Simulation summary

Within r²SCAN, the (010) surface plane of NaUP3O11 (P2_1/c, monoclinic) (outermost layer Na (out of NaO), subsurface O (out of NaO), 2 O, O, O, P, PO, O, U, PO, 2 O, O, O, 2 O, PO, U, O, PO, P, O, O, 2 O, NaO, NaO and 2 O, from the bulk band edges) is found to have a CBM depth below vacuum of 3.99 eV.